Simulation summary

According to DFT (r2SCAN), the (100) face of Cs2VF4 (No. 139) (10.6 Å film) (remark: not the ground state) has a magnetic moment per atom of 0.43 Bohr magnetons per atom.
At the r²SCAN+D4 level, the (110) face of LaCu2F6 (No. 12) (11.1 Å film) shows a magnetic moment per atom of 0.11 Bohr magnetons per atom.
At the DFT (PBEsol) level, Mn4Al3GaGe4 (No. 107) shows a magnetic moment per atom of 0.55 Bohr magnetons per atom.
At the DFT (LDA) level, CrMnFeNi5 (Immm) (remark: doubtful) shows a magnetic moment per atom of 0.65 Bohr magnetons per atom.
According to DFT (r2SCAN), the (100) surface of Fe3Co (P4/nmm) (4.2 Å film) has a magnetic moment per atom of 2.73 Bohr magnetons per atom.
At the DFT (PBEsol) level, Ba2NiF6 (P-3m1) shows a magnetic moment per atom of 0.22 Bohr magnetons per atom.
At the DFT (r2SCAN) level, the (100) face of KNaGdTaO5 (No. 129) (5.6 Å film) shows a magnetic moment per atom of 0.78 Bohr magnetons per atom.
According to HISS, Y6CoBr10 (No. 2) has a magnetic moment per atom of 0.06 Bohr magnetons per atom.
At the hybrid DFT (HSE06) level, the (100) surface of ZrWCoSi2 (I-4m2) (7.5 Å film) shows a magnetic moment per atom of 0.19 Bohr magnetons per atom.
At the hybrid DFT (HSE06) level, the (110) face of MnFe4PtNi4 (No. 99) (5.4 Å film) shows a magnetic moment per atom of 2.07 Bohr magnetons per atom.
At the DFT (PBEsol) level, Mn3Sb2 (R-3m) shows a magnetic moment per atom of 1.20 Bohr magnetons per atom.
According to hybrid DFT (HSE06), MnPd2O6 (No. 162) has a magnetic moment per atom of 0.33 Bohr magnetons per atom.
According to r²SCAN+rVV10, Co2PdNi4 (No. 166) has a magnetic moment per atom of 1.01 Bohr magnetons per atom.
According to hybrid DFT (HSE06), CoRh2Pd12 (No. 12) (remark: doubtful: the cells may be in different spin or electronic states, so their differences needn't come from the stated change) has a magnetic moment per atom of 0.66 Bohr magnetons per atom.
At the DFT (LDA) level, Mn3Sn (P63/mmc) shows a magnetic moment per atom of 1.06 Bohr magnetons per atom.
At the hybrid DFT (HSE06) level, Zr2TiGa2 (No. 127) shows a magnetic moment per atom of 0.46 Bohr magnetons per atom.